crystal	symmetry	theory	result
C₁₃H₁₄N₂O₃	P2₁, no. 4	r2SCAN+rVV10	volume per atom 9.4 Å^3/atom
CaLa3Sn2	Ibam	r²SCAN	net spin moment 0.49 μB/atom
Ga₃Rb	I4̄m2, no. 119	r²SCAN	bulk modulus K 38 GPa
AlGaPtSc	C2/m, no. 12	r²SCAN	elastic tensor component C46 2.2 GPa
F₂LiMn₃S₄	P3̄m1, no. 164	r2SCAN+rVV10	bare Drude plasma energy 2.13 eV; lowest principal unscreened plasma frequency 0.08 eV; energy of the lowest plasmon mode 18.08 eV; interband threshold energy E_ib 0.38 eV; solar absorptance α_s (opaque) 72 %; light transmittance τ_v of a 10 nm layer 59 %
AgCd₃F₁₂Rb₄	Im3̄m, no. 229	r²SCAN	net spin moment 0.00 μB/atom
RbZnMoF6	Imma	HSE06	computed smallest direct gap 3.84 eV
Cl₅Cs₂OU	I4mm, no. 107	r2SCAN+U	electron effective mass in the ab plane 8.4 m_e
CoFeRh₆	P4/mmm, no. 123	r²SCAN	imaginary part of the interband dielectric function at 3 eV 16; imaginary part of the interband dielectric function at 5 eV 5.1
Ce₈CoGa₃	P6₃mc, no. 186	r²SCAN	number of electrons in occupied 5d states per Ce atom 2.4; occupied Ce 5d band center relative to the Fermi level -1.63 eV; number of electrons in occupied 4f states per Ce atom 1.1; occupied Ce 4f band center relative to the Fermi level -0.52 eV; number of electrons in occupied 3d states per Co atom 7.8; occupied Co 3d band center relative to the Fermi level -2.42 eV
Li7Nb12O24	P-1	r²SCAN	average Bader volume of Li 3.1 Å³; average Bader volume of Nb 10.9 Å³; average Bader volume of O 13.1 Å³
CsK2BiCl6	C2/c	r2SCAN+rVV10	number of electrons in occupied 6p states per Bi atom 1.8; number of electrons in occupied 3p states per Cl atom 5.6; normalized first moment of the occupied Cl 3p projected density of states about the VBM -1.60 eV
Au₂Zr	P6/mmm, no. 191	r²SCAN	CIE L* 82; CIE a* -4; b* (CIELAB color) 4; chroma (C*_ab) 6
PSc₂Te	R3̄m, no. 166	r²SCAN	formation energy -1.58 eV atom⁻¹
Gd₂O₁₂S₃	R3̄c, no. 167	r²SCAN	formation energy -2.28 eV atom⁻¹
AgCl₆KMg	C2, no. 5	r2SCAN+rVV10 shifted to the HSE06 gap	direct absorption edge (α = 10 μm⁻¹) 1.42 eV; maximum theoretical PV efficiency for a 0.5-micrometer-thick absorber (direct absorption only) 27.4 %